Q: What does r²SCAN give for Mg6CrVO8 (space group P4/mmm)?
A: The volume per atom is 9.6 Å3/atom.